| Crystal | Symmetry | Case | Functional | Remark | Result |
|---|---|---|---|---|---|
| c-BN | - | lithium at an interstitial site | DD-RSH-CAM | - | dNN(Li–N) at q = +1 1.61 Å |
| wurtzite AlN | P6_3mc, #186 | substitutional lithium impurity at the aluminum site | DD-RSH-CAM | - | dNN(Li–N) at q = -2 2.03 Å; off-center displacement of Li (charge state -2) 0.02 Å |
| hexagonal GaN | - | substitutional lithium impurity at the gallium site | DD-RSH-CAM | this charge state isn't settled | dNN(Li–N) at q = 0 1.91 Å; off-center displacement of Li (charge state 0) 0.16 Å; dNN(Li–N) at q = -1 1.97 Å; off-center displacement of Li (charge state -1) 0.19 Å; dNN(Li–N) at q = -2 2.00 Å; off-center displacement of Li (charge state -2) 0.01 Å |
| alpha-Si3N4 | P31c | Li on Si's site, on the 6c site with 4 N neighbours at a mean 1.74 Å | HSE06 | this charge state isn't settled | dNN(Li–N) at q = +3 1.94 Å; off-center displacement of Li (charge state +3) 2.14 Å; dNN(Li–N) at q = 0 1.87 Å; off-center displacement of Li (charge state 0) 1.24 Å; dNN(Li–N) at q = -1 1.86 Å; off-center displacement of Li (charge state -1) 1.10 Å |